Calculated properties

Formula, Symmetry, System, Method, Result
Nb6CrGa2, P31m, "Cd on the Ga site (CdGa), 1 out of 6", r²SCAN, energy of substitution 2.16 eV
RhNiP, P4/nmm, -, r²SCAN+rVV10, calculated energy gap 0.00 eV